Computed values

We ran RPBE on the Mn-Co-Pt-Ni compound MnCo<sub>2</sub>Pt<sub>3</sub>Ni<sub>2</sub> (P4mm, #99) (remark: doubtful) and found that its ΔH<sub>f</sub> is -0.1 eV/atom.

We ran PET-OMat-S (machine-learned potential) on Hg2Zn3S2Se3 (R3m) and found that its ΔH<sub>f</sub> is -0.5 eV/atom.